Calculated properties

ordered MgSn₀.₅Ge₀.₅O₃ [R3] was studied in WC (remark: doubtful: it includes the strain energy of another functional's geometry), where its formation enthalpy equals -2.17 eV per atom.
Within DFT-PBEsol, ordered Ta₀.₄Nb₀.₆N [C2/m] (at 4 GPa) is found to have a V/N of 10.4 Å³ per atom.
Within DFT-r2SCAN, Ga₅NP₃As [Imm2] is found to have a hole effective mass mh* harmonically averaged over directions of 0.204 m₀, a polycrystalline shear modulus in the Voigt-Reuss-Hill approximation of 59.85 GPa, an E_VRH of 148.6 GPa, a Voigt-Reuss-Hill Poisson ratio ν_VRH of 0.242 and a Vickers hardness HV from an empirical formula of 9.037 GPa.
Within DFT-r2SCAN, Ag2CoGaF7 [Imma] is found to have a magnetization M of 0.00 μB/atom.
CdHgI4 [P-4m2] was studied in DFT (LDA) (remark: without LO-TO splitting), where its highest optical phonon frequency at Γ equals 170 cm⁻¹.
Zr₂PO [R3̄m] (at 7.5 GPa) was studied in DFT-PBEsol, where its lattice parameter along the a axis equals 3.415 angstrom, its cell parameter along the c axis equals 16.89 angstrom, its mass density equals 6.700 g/cm^3, its average nearest-neighbor distance ⟨dNN⟩ equals 2.368 angstrom and its ⟨d⟩ from the P site to its 6 NNs equals 2.549 angstrom.
Within PBE+D3, CdBiO₂Cl [P2₁/m] (-0.5% uniaxial strain along [001]) is found to have a calculated band gap Eg of 2.90 eV.
yttrium scandium indium nitride (YSc₂InN₄) [P2/m] (+1.5% biaxial strain in the (001) plane) was studied in DFT-PBEsol, where its lattice parameter along the a axis equals 5.697 angstrom, its length of lattice vector b equals 3.319 angstrom, its cell parameter along the c axis equals 5.654 angstrom, its mass density equals 5.792 g/cm^3, its average nearest-neighbor distance ⟨dNN⟩ equals 2.287 angstrom and its minimum distance from N to its nearest neighbors equals 2.247 angstrom.
Within DFT-PBEsol, β-tin Si [I41/amd] is found to have a lattice parameter along the a axis of 4.766 angstrom, a cell parameter along the c axis of 2.644 angstrom, a mass density of 3.106 g/cm^3, an average nearest-neighbor distance ⟨dNN⟩ of 2.473 angstrom, a minimum distance from Si to its nearest neighbors of 2.473 angstrom and a longest Si bond length in the first coordination shell of 2.644 angstrom. In experiments on Si (Fd-3m), the density is 2328 kg/m³ (300 K, n-type).
WBC [P6̄m2] was studied in DFT-PBEsol, where its N(E) within ~0.2 eV of EF equals 0.510 states/eV per atom and its avg. Fermi velocity vF equals 5.162 10⁵ m/s.
Within DFT-PBEsol, chalcopyrite CdSnSb₂ (+1.5% biaxial strain in the (001) plane) is found to have an elastic strain energy of 2.236 meV/atom and an average in-plane normal stress (+ tensile, − compressive) of 0.795 GPa.
InGaNSb [Pmc2₁] (-2% uniaxial strain along [001]) was studied in DFT-PBEsol, where its N(E) within ~0.2 eV of EF equals 0.125 states/eV per atom, its elastic strain energy equals 2.984 meV/atom and its uniaxial normal stress (compression negative) equals -2.243 GPa.
Within PBEsol+D3, In2BP2As [Imm2] is found to have a calculated smallest direct gap of 0.673 eV.
Within GW (G0W0 from PBE), h-BN [P6₃/mmc] (+1.2% biaxial strain in the (0001) plane) is found to have a calculated band gap Eg of 5.03 eV. Experiment gives unstrained BN (hexagonal, P63/mmc) a band gap of 5.96 eV (indirect).
Ni3PdGeSi3 [Pm] was studied in PET-OMat-S (machine-learned potential) (remark: without LO-TO splitting), where its highest optical phonon frequency at Γ equals 377 cm⁻¹.
Within DFT-PBEsol, In₃P₂Sb [P3m1] is found to have a formation enthalpy of -0.11 eV per atom.